First-principles data

Compound	Space group	Case	Functional	Remark	Result
Y7Pt3 intermetallic	P63mc, No. 186	-	r²SCAN	-	D(E) averaged from about 0.4 eV below to about 0.4 eV above EF 1.298 states/eV per atom
SrCa2Ga2	P4/mbm	neutral Ca-on-Sr antisite, 30-atom cell	PBEsol	-	D(E) averaged from about 0.4 eV below to about 0.4 eV above EF 0.816 states/eV per atom
Ru2CoPtAl4 intermetallic	Cmmm, No. 65	-	HSE06	-	D(E) averaged from about 0.4 eV below to about 0.4 eV above EF 0.240 states/eV per atom; spin polarization around the Fermi energy -3.28 %; maximum site-projected spin moment 1.406 μB
MnPt14Pd intermetallic	P4/mmm, No. 123	neutral Pt monovacancy (site 4 of 5), supercell size: 32 atoms	r2SCAN+rVV10	-	D(E) averaged from about 0.4 eV below to about 0.4 eV above EF 1.213 states/eV per atom; spin polarization around the Fermi energy 7.03 %; maximum site-projected spin moment 4.140 μB
CoAsS	Pmn21, No. 31	Se substitutional on S, substitution level 1/8	r²SCAN	-	D(E) averaged from about 0.4 eV below to about 0.4 eV above EF 0.091 states/eV per atom
Ca3Ni4In4 intermetallic	I-43m, No. 217	-	r²SCAN	-	D(E) averaged from about 0.4 eV below to about 0.4 eV above EF 0.577 states/eV per atom
Rh2In9	P21/c	Pt substituting for Rh, 1 in 8	r2SCAN+rVV10	-	D(E) averaged from about 0.4 eV below to about 0.4 eV above EF 0.306 states/eV per atom
Ca3La3Pd4 intermetallic	C2, No. 5	-	r2SCAN+SOC	-	D(E) averaged from about 0.4 eV below to about 0.4 eV above EF 0.727 states/eV per atom
titanium iron rhodium boride Ti2FeRh5B2	P4/mbm, No. 127	Pd substitutional on Rh (14-fold site), substitution level 1/20	PBEsol	-	D(E) averaged from about 0.4 eV below to about 0.4 eV above EF 0.753 states/eV per atom; spin polarization around the Fermi energy -32.27 %; net spin magnetisation per cell 15.11 μB; maximum site-projected spin moment 3.078 μB
NbNi4Al intermetallic	F-43m, No. 216	-	LDA	-	D(E) averaged from about 0.4 eV below to about 0.4 eV above EF 0.932 states/eV per atom
Hf7C2N5	I4/mmm, No. 139	Ti substitutional on Hf (site 3 of 4), x_Ti = 7.14%	r²SCAN	doubtful	D(E) averaged from about 0.4 eV below to about 0.4 eV above EF 0.244 states/eV per atom
CoAgAl2 intermetallic	P-3m1, No. 164	In substitutional on Al, substitution level 1/18	r²SCAN	-	D(E) averaged from about 0.4 eV below to about 0.4 eV above EF 0.349 states/eV per atom; spin polarization around the Fermi energy -21.41 %; net spin magnetisation per cell 10.14 μB; maximum site-projected spin moment 1.342 μB
barium gold tin germanide Ba2Au3Sn4Ge	P-4m2, No. 115	neutral Ba monovacancy, supercell size: 30 atoms	r²SCAN	-	D(E) averaged from about 0.4 eV below to about 0.4 eV above EF 0.399 states/eV per atom
L10 AuCu	P4/mmm, No. 123	Si substitutional on Cu, substitution level 1/16	LDA	-	D(E) averaged from about 0.4 eV below to about 0.4 eV above EF 0.300 states/eV per atom
Zr2TiSe3Te3	Cm	Bi substituting for Se (next to 3 Zr), 1 in 9	HSE06+D3(BJ)	-	D(E) averaged from about 0.4 eV below to about 0.4 eV above EF 0.221 states/eV per atom
Cu2NiAsS4	I-42m, No. 121	Mg substitutional on Ni, substitution level 1/4	PBEsol	-	D(E) averaged from about 0.4 eV below to about 0.4 eV above EF 0.459 states/eV per atom
Ag3Cu4 intermetallic	R3, No. 146	-	r²SCAN	-	D(E) averaged from about 0.4 eV below to about 0.4 eV above EF 0.275 states/eV per atom
Ru3Ir2 intermetallic	P-6m2, No. 187	Au substitutional on Ir (site 1 of 2), x_Au = 25%	LDA	-	D(E) averaged from about 0.4 eV below to about 0.4 eV above EF 0.921 states/eV per atom
strontium copper silicide Sr2CuSi	R3m, No. 160	-	PBEsol	-	D(E) averaged from about 0.4 eV below to about 0.4 eV above EF 0.684 states/eV per atom
HfTi4C5	R-3m	neutral Ti vacancy (site 2 of 2), 40-atom cell	GAM	-	D(E) averaged from about 0.4 eV below to about 0.4 eV above EF 0.272 states/eV per atom
ZrTa2N4	Cmcm	-	rev-vdW-DF2	-	D(E) averaged from about 0.4 eV below to about 0.4 eV above EF 0.383 states/eV per atom
calcium zinc gallium silicide Ca2Zn3Ga4Si	C222, No. 21	-	PBEsol	-	D(E) averaged from about 0.4 eV below to about 0.4 eV above EF 0.251 states/eV per atom
V2GaC	P63/mmc	Ir substituting for Ga, 1 in 8	LDA	-	D(E) averaged from about 0.4 eV below to about 0.4 eV above EF 0.572 states/eV per atom
platinum bismuth telluride Pt2Bi3Te	P-3, No. 147	Br substitutional on Te, substitution level 1/6	r²SCAN	-	D(E) averaged from about 0.4 eV below to about 0.4 eV above EF 0.430 states/eV per atom